When Ru$_{4}$PdSi$_{5}$ in P4/mmm is calculated with DFT-LDA, the DOS within ~0.2 eV of E$_{F}$ is 0.214 states/eV per atom.
We ran DFT (PBEsol) on the (100) surface of TiPt8 in I4/mmm (8.3 Å film) and found that its DOS within ~0.2 eV of E$_{F}$ is 1.225 states/eV per atom.